Simulation summary

Crystal	Space group	System	Theory	Remark	Result
AgIn2SbSe2	I-4m2	-	PBEsol	-	reflectivity at 589 nm 34.77 %; 589 nm refractive index 3.535; imaginary refractive index (589 nm) 1.054; 193 nm refractive index 1.299; imaginary refractive index (193 nm) 1.914
BaPdP	-	film, in (11-20) orientation,, about 8 Å thick, orientation given in the ordered crystal's axes, with lanthanum in place of the outermost barium	HISS	-	calculated bandgap energy 0.00 eV
TeSe2	C2	-	HSE06+D3	-	calculated bandgap energy 1.59 eV
WNi3	P6_3/mmc, No. 194	-	vdW-DF-cx	doubtful: it includes the strain energy of another functional's geometry	formation enthalpy -0.08 eV/atom
Zr3In	P63/mmc	Cd substituting for In (site 2 of 2), 1 in 8	HSE06	-	N(E) within ~0.4 eV of EF 0.731 states/eV per atom
Au13In3	P-6m2	Ga substituting for In (site 1 of 2), 1 in 6	MACE-MPA-0 (machine-learned potential)	-	substitution energy 0.19 eV
ScHf3Ir12	P4/mmm	neutral Ir vacancy (site 1 of 5), 32-atom cell	PBEsol	-	N(E) within ~0.4 eV of EF 0.827 states/eV per atom
IrRhAl4	C2/m	(010) surface, 5.4 Å film	HSE06	-	E_vac − EF 4.77 eV